First-principles data

* adsorbate-free Cu(111) surface, ordered monolayer of the phosphonic acid C18H39O3P (R-PO(OH)2 → RPO3H* + ½ H2, R = octadecyl): rev-vdW-DF2 (remark: this kind of calculation missed its lab check) most stable coverage by energy per molecule (among 3.64, 4.55 and 5.21) 5.21 molecules/nm²